When AgCu3Ge4O12 (P2/m) is calculated with r2SCAN, the largest atom-resolved magnetic moment is 0.69 μB, the magnetic polarization J is 0.00 T and the magnetic energy difference ΔE = E_other − E_FM (lowest-energy other order) is -56 meV per magnetic atom.